Computed values

compound, symmetry, system, theory, remark, result, measured
Ni2Pd2Au, Pmmm, "superlattice, 1/1 stacking", r²SCAN, doubtful: it includes the strain energy of another functional's geometry, E_f 0.04 eV/atom, -
tetragonal BaO2, I4/mmm, -, HSE, doubtful: two programs disagree under PBEsol, E_f -1.97 eV/atom, formation enthalpy -629.7 kJ/mol (298 K)
SrFeO2, Cmcm, -, HSE, doubtful: it includes the strain energy of another functional's geometry, E_f -2.18 eV/atom, -
Ti6InSn, Pmm2, "superlattice, 1/1 stacking", r²SCAN, -, cell volume per atom 18.0 Å3/atom, -
diniobium carbide, P-3m1, -, r²SCAN, -, cell volume per atom 14.1 Å3/atom, -
YCu2Ni2In, P-4m2, "superlattice, 2/2 stacking", MS-B86bl, doubtful: it includes the strain energy of another functional's geometry, E_f -0.32 eV/atom, -
cobalt(II) selenide, -, "two-dimensional (2D) nanosheet, parallel-stacked bilayer with Se in the hollow position", r²SCAN+rVV10, -, lattice constant a 3.684 angstrom; average nearest-neighbor distance 2.263 angstrom; thickness between the outermost atoms 9.235 angstrom; interlayer separation d (center to center) 6.184 angstrom, -
Sc2AuTl, P4/mmm, -, AM05, doubtful: it includes the strain energy of another functional's geometry, E_f -0.57 eV/atom, -
BaAg2Pd, Cmcm, -, GGA-PBEsol, -, cell volume per atom 23.8 Å3/atom, -
K6OSe2, P-3m1, -, HSE, -, calculated band gap E_g 2.77 eV, -
TaSe2, -, "sheet, two layers, parallel, Se over Ta", r²SCAN+D3(BJ), -, calculated band gap E_g 0.00 eV, -
Hf4C, Pm-3m, -, LDA, -, DOS within ~0.4 eV of E_F 1.091 states/eV per atom, -
Mg4Ag6InHg, P21/m, 2 + 2 superlattice, r²SCAN, -, cell volume per atom 18.4 Å3/atom, -
Ti2AlO, P63/mmc, -, SevenNet-0 (machine-learned potential), -, cell volume per atom 13.1 Å3/atom, -
Zn2Cd2SSeTe2, C2, "superlattice, 1/1 stacking", SCAN, -, calculated band gap E_g 1.23 eV, -
Sb3TeS, P2/c, "superlattice, 2/2 stacking", SCAN, doubtful: it includes the strain energy of another functional's geometry, E_f -0.05 eV/atom, -
NiGe2, Fm-3m, -, HISS, -, cell volume per atom 15.0 Å3/atom, -
Ba2TaNbO6, P4/mmm, 1 + 1 superlattice, LDA, doubtful: it includes the strain energy of another functional's geometry, E_f -3.27 eV/atom, -
CrMoP2, P-6m2, 2 + 2 superlattice, r²SCAN+rVV10, doubtful: it includes the strain energy of another functional's geometry, E_f -0.53 eV/atom, -
Co8N, Fm-3m, -, LDA, -, DOS within ~0.4 eV of E_F 1.086 states/eV per atom; spin polarisation near the Fermi level -50.34 %; max. atomic spin moment m_s 1.801 Bohr magnetons, -
CuNiO2, P-4m2, "superlattice, 2/2 stacking", GGA-PBEsol, -, bulk elastic modulus 186 GPa, -
MoRh2Ga, I4/mmm, -, GGA-PBEsol, -, DOS within ~0.4 eV of E_F 0.893 states/eV per atom, -
NaLiSc2S4, P3m1, 1 + 1 superlattice, r²SCAN, -, effective mass of electrons 0.79 m_e, -
LaPtGaN, P4/nmm, -, HSE, doubtful: it includes the strain energy of another functional's geometry, E_f -1.13 eV/atom, -